Computed values

At the r2SCAN+rVV10 level, NaUBr₄ (space group No. 12) shows an E_exf of 9.8 meV/Å², an exfoliation energy of 53 meV atom⁻¹ and an interlayer binding energy for an energetically more favourable stacking of 10.3 meV/Å².

According to r2SCAN+rVV10, GeBi₂Po₄ (space group No. 166) has an E_exf of 24.7 meV/Å², an exfoliation energy of 60 meV atom⁻¹ and an IE (monolayer) of 4.82 eV.

At the r2SCAN+rVV10 level, ZrNAt (space group No. 59) shows an E_exf of 17.2 meV/Å², an exfoliation energy of 45 meV atom⁻¹ and an IE (monolayer) of 5.44 eV.

At the r2SCAN+U+rVV10 level, MgMnBr₄ (space group No. 10) shows an E_exf of 12.1 meV/Å², an exfoliation energy of 52 meV atom⁻¹, an IE (monolayer) of 6.95 eV, a depth of the monolayer conduction band minimum below the vacuum level of 3.12 eV and an overall nucleus-to-nucleus thickness of the 2D sheet of 3.03 Å.

At the r2SCAN+rVV10 level, NbTe₂ (space group No. 194) (layer: kind 1 of 2) shows an E_exf of 23.6 meV/Å², an exfoliation energy of 94 meV atom⁻¹, a N(EF) of the monolayer of 0.49 per eV per atom, a single-layer work function Φ of 4.69 eV and a net magnetisation M of the isolated layer of 0.47 μB per formula unit.

At the r2SCAN+rVV10 level, BaCaPdGa (space group R3m) shows an E_exf of 35.2 meV/Å², an exfoliation energy of 150 meV atom⁻¹, an interlayer binding energy for an energetically more favourable stacking of 36.4 meV/Å², a N(EF) of the monolayer of 0.77 per eV per atom and a vacuum level shift ΔE_vac across the layer of 0.28 eV.

According to r2SCAN+rVV10, NaAlGeSe₃ (space group No. 11) has an E_exf of 29.8 meV/Å², an exfoliation energy of 64 meV atom⁻¹, an IE (monolayer) of 5.31 eV and a depth of the monolayer conduction band minimum below the vacuum level of 3.27 eV.

At the r2SCAN+rVV10 level, SbSe₂ (space group No. 12) shows an E_exf of 21.4 meV/Å², an exfoliation energy of 118 meV atom⁻¹ and an exfoliation energy of the unrelaxed monolayer of 26.0 meV/Å².

According to r2SCAN+rVV10, Sr(H₂PO₂)₂ (space group No. 15) has an E_exf of 11.7 meV/Å², an exfoliation energy of 18 meV atom⁻¹, an IE (monolayer) of 6.47 eV and a depth of the monolayer conduction band minimum below the vacuum level of 0.49 eV.

At the r2SCAN+rVV10 level, PtBi₂ (space group No. 157) shows an E_exf of 44.2 meV/Å², an exfoliation energy of 185 meV atom⁻¹, a N(EF) of the monolayer of 0.39 per eV per atom, a vacuum level shift ΔE_vac across the layer of 0.16 eV and an overall nucleus-to-nucleus thickness of the 2D sheet of 3.85 Å.

According to r2SCAN+rVV10, C₃H₂CuN₇ (space group No. 14) has an E_exf of 54.9 meV/Å², an exfoliation energy of 68 meV atom⁻¹, an IE (monolayer) of 3.48 eV and a depth of the monolayer conduction band minimum below the vacuum level of 1.49 eV.

At the r2SCAN+rVV10 level, ZnTeI (space group No. 12) shows an E_exf of 16.4 meV/Å², an exfoliation energy of 86 meV atom⁻¹ and an IE (monolayer) of 5.37 eV.

At the r2SCAN+rVV10 level, NbS₂ICl (space group No. 2) shows an E_exf of 14.9 meV/Å², an exfoliation energy of 57 meV atom⁻¹ and an IE (monolayer) of 5.78 eV.

According to r2SCAN+rVV10, LuHCl (space group No. 166) has an E_exf of 15.2 meV/Å², an exfoliation energy of 29 meV atom⁻¹, a N(EF) of the monolayer of 0.15 per eV per atom, a monolayer band overlap of 0.57 eV and a single-layer work function Φ of 3.08 eV.

According to r2SCAN+rVV10, As2O3 (space group C2) has an E_exf of 14.2 meV/Å², an exfoliation energy of 53 meV atom⁻¹, an IE (monolayer) of 6.28 eV and a depth of the monolayer conduction band minimum below the vacuum level of 1.79 eV.

According to r2SCAN+rVV10, CoC₄N₂H₄Cl₂ (space group No. 65) has an E_exf of 18.9 meV/Å², an exfoliation energy of 36 meV atom⁻¹, an IE (monolayer) of 5.55 eV, a depth of the monolayer conduction band minimum below the vacuum level of 4.07 eV and an overall nucleus-to-nucleus thickness of the 2D sheet of 4.13 Å.